Simulation summary

1. P21/c monoclinic Hf0.5Zr0.5O2 with cation-site V (12.5%) and anion-site N (6.25%), zero stress, one Hf14Zr14V4O60N4 special quasirandom structure (SQS): r2SCAN (remark: not checked against measurements) ΔE relative to the polar Pca2_1 phase -37.7 meV per formula unit
2. Ni-doped monoclinic HfO2 (P21/c) with Ni on 3.12% of cation sites and charge-compensating vacancies on 1.56% of O sites, zero stress, one Hf31NiO63 special quasirandom structure (SQS): HSE06 on r²SCAN+rVV10 geometries (remark: not checked against measurements) ΔE relative to the polar Pca2_1 phase -63.7 meV per formula unit
3. HfO2 + 6.25 at.% Lu + 6.25 at.% Ta (cation basis), orthorhombic Pbca, antipolar, zero stress, one Hf28Lu2Ta2O64 special quasirandom structure (SQS): LDA (remark: not checked against measurements) ΔE relative to the polar Pca2_1 phase -18.3 meV per formula unit
4. Sn-doped antipolar orthorhombic Pbca ZrO2 with 12.5% of the cation sites occupied by Sn, zero stress, one Zr28Sn4O64 special quasirandom structure (SQS): r2SCAN (remark: not checked against measurements) ΔE relative to the polar Pca2_1 phase -3.2 meV per formula unit
5. ZrO2:Si (6.25 cat%) in the monoclinic P21/c phase, zero stress, one Zr30Si2O64 special quasirandom structure (SQS): r²SCAN+rVV10 (remark: not checked against measurements) ΔE relative to the polar Pca2_1 phase -27.8 meV per formula unit
6. (La, Nb) co-doped monoclinic HfO2 (P21/c) with 12.5% La and 12.5% Nb on the cation sites, zero stress, one Hf24La4Nb4O64 special quasirandom structure (SQS): HSE06 on r²SCAN+rVV10 geometries (remark: not checked against measurements) ΔE relative to the polar Pca2_1 phase -23.0 meV per formula unit
7. antipolar Pbca ZrO2 co-doped with 6.25% Gd and 3.12% Ti on the cation sublattice and charge-compensated by 1.56% vacancies on the O sublattice, zero stress, one Zr29Gd2TiO63 special quasirandom structure (SQS): LDA (remark: not checked against measurements) ΔE relative to the polar Pca2_1 phase -7.7 meV per formula unit
8. tetragonal (P42/nmc) HfO2 doped with Si on 3.12% of the cation sites, plus uncompensated vacancies on 1.56% of the O sites, zero stress, one Hf31SiO63 special quasirandom structure (SQS): r²SCAN+rVV10 (remark: this method missed its lab check) ΔE relative to the polar Pca2_1 phase 38.7 meV per formula unit